Compound, Symmetry, Case, Functional, Remark, Result
PdSi, Pnma, C(i)–V(Si) pair, PBEsol + defect scattering theory, "not checked against measurements; another form may be the real one; only metastable, as the same atoms are lower as a pair", residual resistivity in the dilute limit (averaged over directions) 34.5 μΩ cm per at.%
wurtzite AlN, P63mc, "Ge on Al's site next to Li on Al's site, charge 0, spin 1/2, about Cs symmetry, nucleus: Ge with 4 N at 1.82 to 1.89 Å, part of the defect, 4.93 Å from the atom with the most spin", DD-PBE0 on HSE06 geometries, the isotropic part lacks core polarization, isotropic ⁷³Ge hyperfine coupling a -0.15 MHz; axial ⁷³Ge hyperfine coupling b (A∥ = a + 2b) -0.11 MHz
zinc-blende GaP, -, "V(P)–H(i) pair, charge -1, spin 1/2, about Cs symmetry, nucleus: H with 1 Ga at 1.59 Å, part of the defect, 2.29 Å from the atom with the most spin", DD-PBE0 on HSE06 geometries, -, isotropic ¹H hyperfine coupling a -15.5 MHz; axial ¹H hyperfine coupling b (A∥ = a + 2b) 7.74 MHz; net spin on the atom (in its Voronoi cell) 0.084 electrons
sapphire (Al2O3), -, "Ge(Al)–Zr(Al) pair, charge +1, spin 1/2, about C3 symmetry, nucleus: Al with 6 O at 1.83 to 1.98 Å, 3.41 Å from the atom with the most spin, mean of 3 alike", r²SCAN on HSE06 geometries, this charge is never the stable one; the isotropic part lacks core polarization, isotropic ²⁷Al hyperfine coupling a 4.23 MHz; axial ²⁷Al hyperfine coupling b (A∥ = a + 2b) 0.60 MHz
C, Fd-3m, "W on C's site, net spin 1 μB at charge +1 and 2 μB at charge 0", DD-r²SCAN, such values missed their lab check, emission width at 0 K (electron capture at charge +1) 0.20 eV; emission width at 0 K (hole capture at charge 0) 0.15 eV
"COH* → CO* + H* step on a η2-CuAl(001) slab with Al/Cu termination, Miller indices referred to axes b < c < a", -, -, RPBE//rev-vdW-DF2, -, activation barrier from the adsorbed reactant 0.76 eV
polar o-phase (Pca21) Hf0.5Zr0.5O2 (001) film with 6 layers of metal ions and vacuum on both sides, -, "P along c, Hf/Zr alternating planes, 1×2, +P face capped with 2 OH⁻ and −P face with 2 H⁺, 2×Sm_Hf and 1×V_O per 53 Å² cell, dopants in the topmost cation layer at the H⁺-capped −P face", r²SCAN+rVV10, not checked against measurements; includes a lasting rearrangement of the host, mean change on doping in the bond vectors of cation layer 1 (counted from the polarization's positive face) 0.00 Å; mean change on doping in the bond vectors of cation layer 2 (counted from the polarization's positive face) 0.01 Å; mean change on doping in the bond vectors of cation layer 3 (counted from the polarization's positive face) 0.02 Å; mean change on doping in the bond vectors of cation layer 4 (counted from the polarization's positive face) 0.07 Å; mean change on doping in the bond vectors of cation layer 5 (counted from the polarization's positive face) 0.31 Å; mean change on doping in the bond vectors of cation layer 6 (counted from the polarization's positive face) 0.80 Å
single La impurity atom in a borosilicate glass of composition four B to 15 Si, -, "charge +2, Fermi level at the gap centre, ⟨lowest-energy site⟩ averaged over the simulation cells", DFT (r2SCAN), not checked against measurements; the glass is a bond-switching model, solution energy (against bulk La) -0.34 eV; solution energy (against a free La atom) -4.27 eV